Calculated properties

Compound, Case, Theory, Remark, Reaction energy of the ligand's uptake [eV]
bare β-Ga2O3(010), "reaction Ga(OiPr)* + iPrOH(g) → Ga(OiPr)2* + H* (on O) at a top Ga atom (originally bonded to 3 O), 1.37 nm² cell", RPBE//r²SCAN+rVV10, "not checked against measurements; a state may be metastable; the surface is metastable, as it has a lower form", -0.45